Computed values

Formula	Theory	Remark	log10 of the doping limit in cm⁻³
SnS with 30% SnSe, doped with 10^19.6 cm⁻³ Na, grown at 300 °C with anion share 1	VASP (PBEsol)	in holes, at the solubility limit	20.16
WSe2:Nb ([Nb] = 10^19 cm⁻³, growth temperature 1100 °C, anion share 0.75)	our DFT code (r2SCAN)	in holes, at the solubility limit	21.08
4H-SiC, doped with 10^18 cm⁻³ B, grown at 1600 °C with anion share 1	VASP (PBEsol with hybrid band edges)	in holes, at the solubility limit	16.23
4H-SiC, doped with 10^20 cm⁻³ Ga, grown at 2150 °C with anion share 1	HSE06 defect energies in mass action	in holes, at the solubility limit	17.50